Simulation summary

1. CrN [P$\bar{6}$m2], (11$\bar{2}$0) in-plane biaxial strain of +1.2%: GGA-PBE computed VBM–CBM gap 0.00 eV
2. Be [P6$_{3}$/mmc], (0001) in-plane biaxial strain of -0.8%: GGA-PBEsol out-of-plane strain normal to (0001) 0.039 %
3. TaNbMo$_{2}$Se$_{8}$, 2D sheet: DFT-LDA WF 5.73 eV
4. Zr3Si3N8 [P-6]: r²SCAN computed lowest direct bandgap 2.536 eV